Simulation summary

compound & symmetry & system & functional & surface energy [J/m2] \\
\hline
Ra$_2$AsI & R$\bar{3}$m & (11$\bar{2}$0) face, 9.8 Å film & PET-MAD-S 1.6 (machine-learned potential) & 0.47 \\